First-principles data

DFT-PBEsol predicts that Mn diffusion along the coincidence interface of Cu(111) with bcc Ta(110) (matched at 14:10 surface cells, rotated by 10.2°, Ta strained by 3.1% and -2.7%) (remark: the same calculation in r2SCAN missed its lab check; an idealized interface) has a migration barrier of the Mn interstitial or interstitialcy (along [-101]) of 0.80 eV and a migration barrier of the Mn interstitial or interstitialcy (along [1-21]) of 0.80 eV.
DFT-r2SCAN gives Mn diffusion along the Σ13 (431)[-111] symmetric tilt grain boundary in fcc Cu (remark: this method missed its lab check; may depend on the cell's width) a migration barrier of the Mn interstitial or interstitialcy (along [-111]) of 1.78 eV and a migration barrier of the Mn interstitial or interstitialcy (along [2-57]) of 1.78 eV.